DFT results

ordered Sn0.5Si0.5HfO4 (#47) by SevenNet-l3i5 (machine-learned potential) → elastic Debye temperature 528.1 K